{"compound": "RbCr2F7", "space_group": "P2/m", "method": "r²SCAN+U", "electron effective mass along the b axis [m_e]": 0.63, "conduction-band effective mass along a [m_e]": 14}
{"compound": "IrAl6Ge2", "space_group": "P-62m", "method": "DFT (r2SCAN)", "enthalpy of formation [eV per atom]": -0.3}
{"compound": "Cu3ZnGa", "space_group": "Cmcm", "method": "DFT (r2SCAN)", "density of states at the Fermi energy [per eV per atom]": 0.28}
{"compound": "CaMo2O4", "space_group": "Cmcm", "method": "r²SCAN+U", "Mo NQCC (absolute value) [MHz]": 4.58, "frequency of the uppermost Mo NQR line [MHz]": 1.37}
{"compound": "La4AuSn8", "space_group": "Pmm2", "method": "DFT (r2SCAN)", "shortest Au–Sn bond length [Å]": 2.67, "shortest Sn–Sn bond length [Å]": 2.88, "shortest La–Sn bond length [Å]": 3.29}
{"compound": "La6SiTe5", "space_group": "C2/m", "method": "r²SCAN+rVV10", "Bader partial charge averaged over La sites [e]": 1.51, "Bader partial charge averaged over Si sites [e]": -2.06, "Bader partial charge averaged over Te sites [e]": -1.41}
{"compound": "Ra2AcUO6", "space_group": "Fm-3m", "method": "r²SCAN+U shifted to the HSE06 gap", "refractive index n (λ → ∞)": 2.00, "ε_inf": 4.01, "refractive index n (λ = 589 nm)": 2.05, "Abbe's number": 33, "direct absorption onset at α = 1 μm⁻¹ [eV]": 5.00, "calculated absorption onset relative to the band gap [eV]": 1.62}
{"compound": "FrLuSe2", "space_group": "R-3m", "method": "r²SCAN+rVV10", "electric field gradient (EFG) Vzz at selenium nuclei [×10²¹ V/m²]": -0.89, "ηQ(Se)": 0.00}
{"compound": "PtCu5Zn6", "space_group": "Immm", "method": "DFT (r2SCAN)", "unscreened Drude ħω_p [eV]": 7.31, "unscreened plasma energy (minimum over polarisation directions) [eV]": 6.69, "ħω of the lowest plasmon [eV]": 13.56, "plasmonic quality factor −ε1/ε2 at 633 nm": 4.2, "solar absorptance αs (opaque) [%]": 19, "VLT (10 nm film) [%]": 54}
{"compound": "PbMnO3", "space_group": "P2/c", "method": "r²SCAN+U+rVV10", "D(EF) with spin-orbit interaction [per eV per atom]": 0.34}
{"compound": "Zr6CoSe2", "space_group": "P-62m", "method": "DFT (r2SCAN)", "n(Zr 4d) per atom summed over filled states": 3.2, "zirconium 4d band centre (filled states only, Fermi level at zero) [eV]": -1.89, "n(Co 3d) per atom summed over filled states": 7.8, "cobalt 3d band centre (filled states only, Fermi level at zero) [eV]": -2.05, "n(Se 4p) per atom summed over filled states": 4.4, "selenium 4p band centre (filled states only, Fermi level at zero) [eV]": -5.62}
{"compound": "NaRuCl5", "space_group": "C2/c", "method": "r²SCAN+rVV10", "hole mass mh at 18 degrees from [10−1] [m_e]": 3.8, "hole mass mh at 10 degrees from [101] [m_e]": 6.8, "hole effective mass along b [m_e]": 12}